Computed values

With r2SCAN+U, we obtain for La4Ni3O8 (space group I4/mmm) an energy above hull of 122 meV/atom and a density of 6.87 g/cm³.